First-principles data

At the r2SCAN+rVV10 level, CdPd$_{2}$Te$_{6}$ (C2/m) shows a formation energy per atom of -0.3 eV atom⁻¹.

At the r²SCAN level, CdAl$_{2}$SiP$_{4}$ (Pc) shows a shear modulus of 46 GPa and a tensile modulus of 117 GPa.

According to the study of a defect (r2SCAN, against HSE06's band edges), O vacancy in BaAl2O(BO3)2 (R32) has an E$_{f}$(V_O) at E$_{F}$ = E$_{VBM}$ + E$_{g}$/2 in the O-poor limit of 1.49 eV.

According to HSE, SrIn$_{2}$As$_{2}$ (P6$_{3}$/mmc) has a calculated E$_{g}$ (direct) of 0.28 eV and a calculated band-gap energy (incl. SOC) of 0.26 eV.

According to r²SCAN, Au$_{2}$Al$_{3}$Pb (P$\bar{3}$m1) has a formation energy per atom of -0.4 eV atom⁻¹.

At the r2SCAN with independent particles and HSE06's gap level, Y$_{23}$AgAl$_{8}$O$_{48}$ (P1) (gap: HSE06, wavelength: 589, thickness: 500) shows a polarization anisotropy of the absorption onset of 0.33 eV, an α(589 nm) of 0.00 per μm, a maximum theoretical power conversion efficiency (PCE) of a solar absorber layer 500 nm thick of 17.2 % and an IPA optical dielectric constant of 3.70.

At the r²SCAN level, Au$_{5}$Ga$_{6}$Al$_{6}$Si (Cm) shows a bulk elastic modulus of 102 GPa.

According to r²SCAN, Cr3Nb9S16 (P21) has a shear modulus of 61 GPa and a tensile modulus of 151 GPa.

According to a learned potential, on slabs that it relaxed and DFT didn't, Zr$_{5}$TiGeN$_{2}$Te (Pmmn) has an average surface energy of the equilibrium crystal shape from slabs relaxed with a machine-learned potential rather than DFT of 1.71 J/m^2, a percentage area of the dominant form in the equilibrium habit, from slabs optimised with a machine-learned interatomic potential and not DFT of 28 %, an equilibrium crystal shape (ECS) flatness (slabs relaxed by ML potential, not DFT) of 1.4, an equilibrium morphology elongation (slabs optimised with an ML potential, not with DFT) of 1.21 and a sphericity Ψ of the Wulff construction from slabs optimized with a machine-learned interatomic potential and not with DFT of 0.91.

At the r²SCAN level, (H3O)Ti2O3(HF)F3·2H2O (P-1) shows a volume per atom of 10 Å³ per atom.

According to r2SCAN+rVV10, interstitial Cu in Cd19Te15Se4 (P3) (remark: may include the filling of a band) has an E$_{bind}$ (single Cu interstitial) of -0.97 eV.

At the r²SCAN level, the (13-1) surface of Cu2FeS3 (Cc) shows a γ$_{surf}$ of 0.6 J/m^2.